DFT results

We ran r²SCAN+rVV10 on triclinic NbSn3Te5 (P1) and found that its magnetization M is 0.00 μB/atom.